DFT results

hexagonal KSnP (No. 186) by r²SCAN -> volume per atom 29.9 Å³ per atom
orthorhombic Sc3Ni (No. 62), (031) face, no spin by r²SCAN -> γ_surf 1.42 J/m²
tetragonal Cs2PdI2Cl4 (No. 139) by HSEsol -> magnetization M 0.00 Bohr magnetons per atom
rhombohedral KTa4C3N2 (No. 166) by r²SCAN -> ΔHf -0.81 eV atom⁻¹
trigonal Cd5Te4Se (No. 156), (11-21) face by r²SCAN+rVV10 -> γ_surf 0.38 J/m²
orthorhombic FeNiB2 (No. 38), (001) face by r²SCAN -> γ_surf 2.23 J/m²
triclinic Rb4La4Ta7ReO28 (No. 1) by r²SCANh -> magnetization M 0.00 Bohr magnetons per atom
Li2CuSnBS5 (C2221), (201) surface by r²SCAN -> γ_surf 0.39 J/m²
triclinic Mg31Pd2Zr15O64 (No. 1) by r²SCAN -> mass per unit volume 3.88 g cm⁻³
orthorhombic VMn8Si2B9 (No. 63) by r²SCAN -> ΔHf -0.46 eV atom⁻¹
tetragonal FeNiPt2 (No. 123) by r²SCAN -> mass per unit volume 15.49 g cm⁻³, energy above the convex hull of competing phases -25 meV/atom, cohesion energy 5.47 eV atom⁻¹, D(EF) 0.54 per eV per atom [observed: density = 15.39 g/cm³ (ferronickelplatinum, calculated from X-ray cell)]
InGaAs2 (Pmc21) by r²SCAN with spin-orbit coupling -> energy gap from the r2SCAN meta-GGA with spin-orbit interaction 0.35 eV [observed: Ga0.5In0.5As (alloy, F-43m): band gap = 0.72 eV (polycrystal, 300 K, direct, n = 5e16 to 2.5e18 cm-3, photoconductivity)]
triclinic Li6InN3 (No. 2) by r²SCANh -> calculated band gap 1.86 eV
monoclinic Sc6Hf2WC8 (No. 8), He_i center by r²SCAN (remark: in a cell of 17 atoms) -> Eb of one added He atom -0.55 eV, ΔV_rel(He_i) 2.0 Å³
MnNi2Pt3 (P4/mmm), (001) surface by r²SCAN -> γ_surf 2.25 J/m²
tetragonal Pd4Pt4Bi (No. 139) by r²SCAN+rVV10 -> mass per unit volume 16.56 g cm⁻³, energy above the convex hull of competing phases 18 meV/atom, cohesion energy 5.09 eV atom⁻¹, D(EF) 0.94 per eV per atom
tetragonal MgHgTe2 (No. 122) by HSE -> calculated band gap 1.63 eV
MgBr4Cl5 (P1) by r²SCAN+rVV10 -> ΔHf -0.70 eV atom⁻¹
triclinic CuSi2O5 (No. 2) by r²SCAN+U+rVV10 (remark: the magnetic order is undecided) -> magnetization M 0.12 Bohr magnetons per atom
orthorhombic ZrMnAl (No. 63), (110) face by r²SCAN -> work function Φ 3.81 eV
KLiTlMgSbSe4 (R3m) by HSE -> calculated band gap 1.06 eV
Sr2BiRuO6 (C2/m) by r²SCAN -> mass per unit volume 6.75 g cm⁻³, energy above the convex hull of competing phases 35 meV/atom, cohesion energy 4.95 eV atom⁻¹
orthorhombic Li2Sr4BiAsTe2 (No. 59) by r²SCAN+rVV10 -> incompressibility 37 GPa
hexagonal Ca2Pb3V3O12F (No. 176), no spin by r²SCAN -> ΔHf -2.56 eV atom⁻¹
monoclinic MnFeCo (No. 11), (012) face by r²SCAN -> work function Φ 4.30 eV
monoclinic La2SnO (No. 15), (110) face by r²SCAN -> γ_surf 0.68 J/m²
monoclinic KTi6Nb3Pb3Sn2 (No. 12) by r²SCAN+rVV10 -> incompressibility 54 GPa
trigonal Ca7Mg2Sb2Te6 (No. 164), (01-15) face by r²SCAN+rVV10 -> γ_surf 0.48 J/m²
tetragonal MgHgSi2P4 (No. 82) by r²SCAN+rVV10 -> magnetization M 0.00 Bohr magnetons per atom
monoclinic NaGdGe30Te24Se8 (No. 8) by r²SCAN+rVV10 -> incompressibility 37 GPa
tetragonal Cs2ZnTe2 (No. 115) by r²SCAN+rVV10 -> ΔHf -0.91 eV atom⁻¹
cubic Li2MgGe (No. 216) by r²SCAN -> magnetization M 0.00 Bohr magnetons per atom